Q: What does r²SCAN+rVV10 give for tetragonal Y5Bi4S [I4/m]?
A: The real part of the relative permittivity at 633 nm is 11 and the ε″(633 nm) is 11.

Task: estimate the r2SCAN result for La2Cu3AuAl4 [P-4m2].
Answer: real part of the relative permittivity at 633 nm -2.0 and ε″(633 nm) 13

Q: What does r2SCAN give for tetragonal Na2PdH2 [I4/mmm]?
A: The real part of the relative permittivity at 633 nm is -5.0 and the ε″(633 nm) is 10.

Task: estimate the r2SCAN result for orthorhombic MgRhAuZn [Pmmm].
Answer: real part of the relative permittivity at 633 nm -2.6 and ε″(633 nm) 16